Formula	Case	Theory	Remark	Result
heavily doped InGaZnO4 (R3m) in which 3.1×10²¹ lutetium atoms per cm³ replace 25% of the zinc atoms	crystal with Ga and Zn in separate layers, periodic array of neutral dopants, at the undoped r2SCAN lattice, no spin-orbit coupling	HSE06 on r²SCAN geometries	this method missed its lab check	rise of the absorption edge (undoped host with as many electrons in rigid bands) 2.012 eV; optical effective mass (undoped host with as many electrons in rigid bands) 0.637 m_e; unscreened plasma energy (undoped host with as many electrons in rigid bands) 2.58 eV
1.56 at.% In-substituted Ge (Fd-3m, impurity density 6.8×10²⁰ cm⁻³)	periodic array of neutral dopants, at the undoped r2SCAN lattice, no spin-orbit coupling, conduction band edge taken at L	r2SCAN meta-GGA	the same calculation in HSE06 missed its lab check	rise of the absorption edge (undoped host with as many holes in jellium) 0.644 eV; optical effective mass (undoped host with as many holes in jellium) 0.288 m_e; unscreened plasma energy (undoped host with as many holes in jellium) 1.81 eV
InAs:Si (F-43m, [Si] = 1.1×10²¹ cm⁻³, 6.25% of the As sublattice)	periodic array of neutral dopants, at the undoped r2SCAN+rVV10 lattice, no spin-orbit coupling	r2SCAN meta-GGA	the same calculation in HSE06 missed its lab check	rise of the absorption edge (undoped host with as many holes in rigid bands) 0.555 eV; optical effective mass (undoped host with as many holes in rigid bands) 0.499 m_e; unscreened plasma energy (undoped host with as many holes in rigid bands) 1.75 eV
F-43m InAs host with silicon incorporated at 3.12% of the indium lattice positions (5.6×10²⁰ cm⁻³)	periodic array of neutral dopants, at the undoped r2SCAN+rVV10 lattice, no spin-orbit coupling	r2SCAN meta-GGA	the same calculation in HSE06 missed its lab check; the sampled k-points may miss some valleys	rise of the absorption edge (undoped host with as many electrons in jellium) 1.417 eV; optical effective mass (undoped host with as many electrons in jellium) 0.237 m_e; unscreened plasma energy (undoped host with as many electrons in jellium) 1.80 eV